Compound & Case & Theory & Remark & Relaxation volume (charge +1, Fermi level at the valence band top) [Å³] & Relaxation volume (charge +1, Fermi level at the conduction band bottom) [Å³] & Slope of the formation energy with tensile biaxial strain in the (001) plane (charge +1, Fermi level at the valence band top) [meV/%] & Slope of the formation energy with tensile strain under uniaxial stress along [110] (charge +1, Fermi level at the valence band top) [meV/%] \\
\hline
Si & Nb at an interstitial site (Nb_i), minimum-energy configuration at every charge state & r2SCAN & the spin is unsure & 9.8 & 7.0 & -75 & -35 \\